Simulation summary

HgZn5S6 (P3m1), P substituting for S (site 5 of 6), 1 in 24
functional: r2SCAN
remark: doubtful: the moment doesn't fit the electron count, so bands are partly filled on this k-mesh
net spin moment of the cell: 0.556 μB
largest spin moment on one atom: 0.133 μB

Ti₂Mg₂SrO₇ (Imm2), neutral Ti vacancy defect, 24-atom supercell
functional: PBEsol+U
remark: doubtful: the moment doesn't fit the electron count, so bands are partly filled on this k-mesh
net spin moment of the cell: 3.379 μB
largest spin moment on one atom: 0.637 μB

Zn₃CdBe₃S₇ (R3m), neutral Zn vacancy defect (site 2 of 3), 42-atom supercell
functional: BEEF-vdW
remark: doubtful: the moment doesn't fit the electron count, so bands are partly filled on this k-mesh
net spin moment of the cell: 0.792 μB
largest spin moment on one atom: 0.261 μB

WSn₃Cd₃O₁₂ (R3), neutral Cd vacancy defect, 38-atom supercell
functional: r2SCAN
net spin moment of the cell: 2 μB
largest spin moment on one atom: 0.702 μB

CaMg2S3 (Immm), neutral Mg vacancy, 30-atom cell
functional: LDA
remark: doubtful: the moment doesn't fit the electron count, so bands are partly filled on this k-mesh
net spin moment of the cell: 0.996 μB
largest spin moment on one atom: 0.197 μB

Bi₂Fe (I4/mcm), Sn replacing Bi, substitution level 1/16
functional: PBEsol
remark: doubtful
net spin moment of the cell: 18.53 μB

Bi₂AuK₅ (R-3m), neutral Au antisite on the Bi site, 32-atom supercell
functional: MS2
remark: doubtful
net spin moment of the cell: 0.041 μB

ordered HfS₁.₅Se₀.₅ (P3m1), vanadium replacing Hf (site 4 of 4), substitution level 1/12
functional: r2SCAN+D3(BJ)-ATM
remark: doubtful: the moment doesn't fit the electron count, so bands are partly filled on this k-mesh
net spin moment of the cell: 1.254 μB
largest spin moment on one atom: 1.434 μB

Fe₂K₂Rb₄O₅ (Cm), Sr replacing K, substitution level 1/4
functional: r2SCAN
remark: doubtful: the moment doesn't fit the electron count, so bands are partly filled on this k-mesh
net spin moment of the cell: 0.608 μB
largest spin moment on one atom: 3.427 μB

Ir₅Ru₉ (P3m1), Co replacing Ru (site 4 of 9), x_Co = 11.1%
functional: TASK
remark: doubtful
net spin moment of the cell: 2.177 μB

MoW₃S₄Se₂Te₂ (P3m1), As replacing S (site 4 of 4), substitution level 1/16
functional: rVV10
remark: doubtful
net spin moment of the cell: 0.229 μB
largest spin moment on one atom: 0.029 μB

ZrRuFeSn (F-43m), neutral Fe-on-Sn antisite, 32-atom cell
functional: MS0
remark: doubtful: the moment doesn't fit the electron count, so bands are partly filled on this k-mesh
net spin moment of the cell: 4.125 μB
largest spin moment on one atom: 3.380 μB